crystal & space group & case & theory & result \\
\hline
Zr$_2$S & #194 & - & GFN1-xTB (tight binding) & lowest zone-center optical phonon frequency (negative if imaginary) 40.76 1/cm \\
AlB2-type HfB$_2$ & - & uniaxial strain ∥ [11$\bar{2}$0]: -3% & GGA-PBEsol & lowest zone-center optical phonon frequency (negative if imaginary) 444.2 1/cm \\
YPtAuAg & #119 & uniaxial [001] strain of +1%, laterally clamped & GGA-PBEsol & lowest zone-center optical phonon frequency (negative if imaginary) 90.92 1/cm \\
Mo$_6$IrCu & #200 & - & MACE-MPA-0 (machine-learned potential) & lowest zone-center optical phonon frequency (negative if imaginary) 48.11 1/cm \\
Li$_2$ZnSnTe$_4$ & #121 & - & PET-OMat-S (machine-learned potential) & lowest zone-center optical phonon frequency (negative if imaginary) 48.07 1/cm; lattice thermal conductivity (κ$_{xx}$ + κ$_{yy}$ + κ$_{zz}$)/3 at 300 K 5.979 W m⁻¹ K⁻¹; in-plane (⊥ c) lattice thermal conductivity at 300 K 7.111 W m⁻¹ K⁻¹; c-axis lattice thermal conductivity at 300 K 3.716 W m⁻¹ K⁻¹; isotopically pure lattice thermal conductivity κ$_{pure}$ at 300 K, averaged over x, y and z 6.154 W m⁻¹ K⁻¹ \\
HfMoS$_3$Te & #156 & - & r2SCAN+D3(BJ) & lowest zone-center optical phonon frequency (negative if imaginary) 22.56 1/cm \\
SrHOI & P63mc & -3% biaxial strain in the (0001) plane, other dimensions held & GGA-PBEsol & lowest zone-center optical phonon frequency (negative if imaginary) 30.74 1/cm; mean electronic dielectric constant ε$_∞$ 3.777; direction-averaged n(0) 1.943; optical birefringence (extraordinary minus ordinary) -0.028 \\
Ta4GeSn3 & Cmmm & - & HSE & lowest zone-center optical phonon frequency (negative if imaginary) -59.50 1/cm \\
Ca$_2$LuWO$_6$ & #12 & with the lattice vectors of Sr$_2$LuWO$_6$ & r²SCAN & lowest zone-center optical phonon frequency (negative if imaginary) 82.05 1/cm \\
SnGe2O6 & Ima2 & on the lattice of SnSi2O6 & MACE-MPA-0 (machine-learned potential) & lowest zone-center optical phonon frequency (negative if imaginary) -98.27 1/cm \\
Ti$_3$Mo$_2$Pt & #123 & - & r²SCAN & lowest zone-center optical phonon frequency (negative if imaginary) 66.09 1/cm \\
CdZn$_3$S$_3$Te & #156 & uniaxial [1$\bar{1}$00] strain of +1.5%, laterally clamped & GGA-PBEsol & lowest zone-center optical phonon frequency (negative if imaginary) 37.60 1/cm \\
SrCaBi4O8 & Cm & +2.4% biaxial strain in the (100) plane & PET-OMAD-S+D3(BJ) (machine-learned potential) & lowest zone-center optical phonon frequency (negative if imaginary) 29.33 1/cm \\
Ni4Ag & R-3m & on the lattice of Pd4Ag & GGA-PBEsol & lowest zone-center optical phonon frequency (negative if imaginary) -35.55 1/cm \\
MgC$_2$ & #136 & +0.5% equibiaxial strain in (001) & r²SCAN & lowest zone-center optical phonon frequency (negative if imaginary) -107.1 1/cm; mean electronic dielectric constant ε$_∞$ 3.895; direction-averaged n(0) 1.974; optical birefringence (extraordinary minus ordinary) -0.156 \\
Ga$_7$As$_4$Sb$_3$ & #160 & - & GGA-PBEsol & lowest zone-center optical phonon frequency (negative if imaginary) 28.96 1/cm \\
TaPt & #63 & +3% equibiaxial strain in (010) & PET-OMAD-S (machine-learned potential) & lowest zone-center optical phonon frequency (negative if imaginary) 72.35 1/cm \\
FePdPt$_2$ & #123 & uniaxial [110] strain of +1.5%, laterally clamped & GGA-PBEsol & lowest zone-center optical phonon frequency (negative if imaginary) 102.3 1/cm \\
CaLa2VO6 & R-3 & - & HSE & lowest zone-center optical phonon frequency (negative if imaginary) -89.93 1/cm \\
NaLiSn$_2$Br$_6$ & #146 & with the lattice vectors of NaLiSn$_2$Cl$_6$ & HSE & lowest zone-center optical phonon frequency (negative if imaginary) 42.86 1/cm \\
Ti3Mo2Rh & P4/mmm & - & GGA-PBEsol & lowest zone-center optical phonon frequency (negative if imaginary) 81.30 1/cm \\
SrPd2Sn2 & I4/mmm & - & GGA-PBEsol & lowest zone-center optical phonon frequency (negative if imaginary) -29.29 1/cm \\
NaLuP$_2$O$_6$ & #146 & - & GGA-PBEsol & lowest zone-center optical phonon frequency (negative if imaginary) 98.34 1/cm; mean electronic dielectric constant ε$_∞$ 4.599; direction-averaged n(0) 2.144 \\
TaAu2Cu & P4/mmm & - & GGA-PBEsol & lowest zone-center optical phonon frequency (negative if imaginary) 86.44 1/cm \\